DFT results

1. monoclinic PbGe<sub>2</sub>SeTe<sub>2</sub> in Cm: r²SCAN crystallographic density D<sub>x</sub> 6.526 g/cc, mean nearest-neighbour (NN) spacing 2.757 angstrom, lattice parameter along the a axis 19.07 angstrom, b lattice parameter 4.243 angstrom, lattice constant c 4.386 angstrom, conventional-cell β 100.1 degrees
2. Ge2BiO3 in C2/m: r2SCAN+rVV10 crystallographic density D<sub>x</sub> 6.625 g/cc, mean nearest-neighbour (NN) spacing 1.960 angstrom, lattice parameter along the a axis 10.26 angstrom, b lattice parameter 8.167 angstrom, lattice constant c 5.492 angstrom, conventional-cell β 118.8 degrees
3. monoclinic CdSr<sub>2</sub>Ba<sub>3</sub>O<sub>6</sub> in C2: HSE crystallographic density D<sub>x</sub> 5.907 g/cc, mean nearest-neighbour (NN) spacing 2.466 angstrom, lattice parameter along the a axis 6.444 angstrom, b lattice parameter 11.41 angstrom, lattice constant c 6.377 angstrom, conventional-cell β 107.4 degrees
4. trigonal In<sub>5</sub>SbSe<sub>9</sub> in P31m: r2SCAN+D3(BJ) crystallographic density D<sub>x</sub> 5.955 g/cc, mean nearest-neighbour (NN) spacing 2.673 angstrom, lattice parameter along the a axis 6.885 angstrom, lattice constant c 9.553 angstrom, mean distance between the Se site and its first-shell neighbors 2.814 angstrom
5. monoclinic V<sub>2</sub>Ba<sub>3</sub>O<sub>8</sub> in C2/m: HSE crystallographic density D<sub>x</sub> 5.151 g/cc, mean nearest-neighbour (NN) spacing 1.920 angstrom, lattice parameter along the a axis 10.06 angstrom, b lattice parameter 5.808 angstrom, lattice constant c 7.836 angstrom, conventional-cell β 115.4 degrees [experiment: V2Ba3O8 (R-3m): density 5.14 g/cm³]
6. trigonal FeLuKCl<sub>6</sub> in P312: r²SCAN crystallographic density D<sub>x</sub> 3.115 g/cc, mean nearest-neighbour (NN) spacing 2.571 angstrom, lattice parameter along the a axis 6.590 angstrom, lattice constant c 6.839 angstrom, Lu-site bond length averaged over the 6 nearest neighbours 2.590 angstrom
7. tetragonal ordered Ba<sub>0.25</sub>Ca<sub>0.75</sub>Se in I4/mmm: HSE crystallographic density D<sub>x</sub> 4.086 g/cc, mean nearest-neighbour (NN) spacing 3.020 angstrom, lattice parameter along the a axis 6.175 angstrom, lattice constant c 24.45 angstrom
8. Ta3Cr2 in I4/mmm: r²SCAN crystallographic density D<sub>x</sub> 14.00 g/cc, mean nearest-neighbour (NN) spacing 2.656 angstrom, lattice parameter along the a axis 3.112 angstrom, lattice constant c 15.84 angstrom, mean distance between the Ta site and its first-shell neighbors 2.873 angstrom